CdZnSeTe in Pmn2_1, Ga replacing Zn (Ga_Zn), 1 out of 8
functional: r2SCAN+D3(BJ)-ATM
substitution energy: 1.3 eV

Mg2Pt3Si in R-3m, Ca replacing Mg (Ca_Mg), 1 out of 8
functional: PET-OMat-S (machine-learned potential)
substitution energy: -0.5 eV

wurtz-stannite Ag2CdGeS4, W replacing Ag (W_Ag), 1 out of 8
functional: PBEsol
substitution energy: 2.7 eV

In6GaPAs6 in Cm, Sn replacing As (Sn_As) (site 2 of 6), 1 out of 18
functional: r2SCAN
substitution energy: 1.7 eV